CaSc2MoO6 (space group P1) by r²SCAN+U and HSE06 (remark: signs depend on the cell's orientation) => piezoelectric matrix element e21 (stress-charge form) -0.20 C/m2, piezoelectric matrix element e22 (stress-charge form) -0.23 C/m2, piezoelectric matrix element e23 (stress-charge form) -0.12 C/m2, piezoelectric matrix element e24 (stress-charge form) -0.32 C/m2, piezoelectric matrix element e25 (stress-charge form) -0.08 C/m2, piezoelectric matrix element e26 (stress-charge form) -0.37 C/m2
C₁₀H₆CaN₄O₄ (space group I4₁/amd), mobile electrons by HSE06 + SOC => 900 K Seebeck coefficient when doped to 1e+18 carriers per cubic centimeter -781 uV/K, 900 K Seebeck coefficient when doped to 1e+19 carriers per cubic centimeter -582 uV/K, 900 K Seebeck coefficient when doped to 1e+20 carriers per cubic centimeter -384 uV/K, 900 K Seebeck coefficient when doped to 1e+21 carriers per cubic centimeter -185 uV/K